Computed values

Task: estimate the PBEsol ΔSCF on r2SCAN+rVV10 geometries result for a Cl atom (bonded to 2 Al) of intact adsorbed [AlMe2Cl]2 on hydroxylated α-cristobalite SiO2(101) (single silanols, 4.9 OH/nm²) (at a coverage of 0.61/nm²) (remark: its lab check passed, but had no case like this; partly dissociated, with a bond stretched by over 18%).
Answer: Cl 2p3/2 BE (vs. E_vac of the adsorbate-free surface, one-point calibration to experiment) 205.23 eV